Calculated properties

Formula; Space group; Theory; Interband ε2 averaged over 800–2500 nm
Sn3Pt12Ta; P4/mmm, #123; r2SCAN meta-GGA; 23
Ir2NiHf; P4/mmm, #123; r2SCAN meta-GGA; 37
GaAuPt; Imm2, #44; r2SCAN meta-GGA; 43
In9Zr2; P-3m1, #164; r2SCAN meta-GGA; 43
Bi2FeLa4; I4/mmm, #139; r2SCAN+rVV10; 19
NiCuSr2N2; Pmmm, #47; r2SCAN meta-GGA; 3.4
RhZr2As; P2_1/m, #11; r2SCAN meta-GGA; 31
PaHSeCl; R3m; r2SCAN+rVV10; 2.5